Simulation summary

According to r2SCAN, monoclinic FeSbSe (P21/c) has a high-frequency dielectric constant ε_∞ (r2SCAN) of 23.35.

At the r2SCAN level, monoclinic HgAg2SiTeSe3 (Cm) shows a high-frequency dielectric constant ε_∞ (r2SCAN) of 9.50.